Simulation summary

Q: What does r2SCAN+rVV10 give for C7H7Cl2N (P21/c)?
A: The electron m* at 5° relative to [101] is 1.6 m0, the electron m* at 6° relative to [10−1] is 6.5 m0 and the me* along b is 30 m0.

Q: What does DFT-r2SCAN give for Al1 C1 O1 Tm1 (#186)?
A: The conduction-band effective mass parallel to the ab plane is 0.35 m0 and the electron effective mass along the c axis is 1.5 m0.

Q: What does r2SCAN+rVV10 give for Ba1 Pu2 Se4 (#63)?
A: The electron effective mass along the a axis is 0.72 m0, the me* along b is 0.93 m0 and the electron effective mass along the c axis is 13 m0.

Q: What does r2SCAN+U give for Mn3SnO8 (P2)?
A: The me* along b is 1.0 m0, the electron effective mass in a direction tilted 22 degrees from the a axis is 1.5 m0 and the electron m* at 19° relative to [101] is 4.1 m0.

Q: What does DFT-r2SCAN give for Al1 Bi1 Hf2 Pt2 (#122)?
A: The conduction-band effective mass parallel to the ab plane is 0.60 m0 and the electron effective mass along the c axis is 0.98 m0.

Task: estimate the DFT-r2SCAN result for Sr2YbOsO6 (P21/c).
Answer: me* along b 8.0 m0, electron effective mass in a direction tilted 10 degrees from the a axis 8.8 m0 and electron m* at 10° relative to the a–b plane normal 9.7 m0

Q: What does r2SCAN+U give for C2 Fe1 O6 Rb1 (#148)?
A: The conduction-band effective mass parallel to the ab plane is 5.1 m0.

Task: estimate the r2SCAN+U result for Cr1 O3 V1 (#2).
Answer: electron effective mass in a direction tilted 17 degrees from the a axis 5.7 m0 and electron effective mass along [1−11] 7.2 m0

Q: What does r2SCAN+U give for C1 Cr1 Na3 O7 P1 (#11)?
A: The me* along b is 6.6 m0 and the electron effective mass along the c axis is 11 m0.

Task: estimate the DFT-r2SCAN result for Cu1 S1 Sc1 Se2 Sn1 (#63).
Answer: electron effective mass along the a axis 0.53 m0, me* along b 0.58 m0 and electron effective mass along the c axis 1.6 m0

Task: estimate the r2SCAN+rVV10 result for FrZnCmS3 (#63).
Answer: electron effective mass along the a axis 0.60 m0, electron effective mass along the c axis 2.1 m0 and me* along b 3.6 m0

Task: estimate the r2SCAN+rVV10 result for Br1 Cl2 F3 Rb6 (#12).
Answer: electron m* at 18° relative to [10−1] 0.43 m0, electron m* at 23° relative to [101] 0.45 m0 and me* along b 0.46 m0

Q: What does DFT-r2SCAN give for Cs1 Li1 O3 Pu1 (#11)?
A: The me* along b is 5.6 m0 and the electron m* at 2° relative to [101] is 36 m0.

Task: estimate the r2SCAN+rVV10 result for ordered Rb2.5Li0.5Sb (#194).
Answer: conduction-band effective mass parallel to the ab plane 0.21 m0 and electron effective mass along the c axis 0.19 m0

Q: What does r2SCAN+rVV10 give for Cl7 O4 P2 V1 (#2)?
A: The electron effective mass along the c axis is 4.6 m0 and the electron effective mass in a direction tilted 14 degrees from the a axis is 49 m0.

Task: estimate the r2SCAN+U result for Mn1 O8 P2 W1 (#11).
Answer: me* along b 1.2 m0 and electron effective mass along the a axis 22 m0